First-principles data

r²SCAN run on InAuCuY (F-43m) finished: states at Fermi level with spin-orbit coupling = 0.37 per eV per atom